First-principles data

Within r²SCAN, triclinic W₇Cs₁₆O₂₉ (P1) is found to have a density of 4.92 g/cm³, an energy above competing phases of 21 meV/atom and a cohesive energy of 5.17 eV/atom.
La4Al2O9 (P21/c) was studied in HSE06, where its magnetic moment equals 0.0 μB/atom.
rutile-type ZrO₂ was studied in r2SCAN+rVV10, averaged at 300 K, where its mean hole mass equals 1.92 mₑ.
orthorhombic ZnEr₂Si₃ (Fmmm) was studied in r²SCAN, where its elongation of the equilibrium shape equals 1.06, its flatness of the equilibrium shape equals 1.01, its share of the equilibrium shape on its main form of face equals 59 %, its mean surface energy of the equilibrium shape equals 0.99 J/m², its formation energy of a 5 nm particle equals -0.517 eV per atom and its sphericity of the equilibrium shape equals 0.92.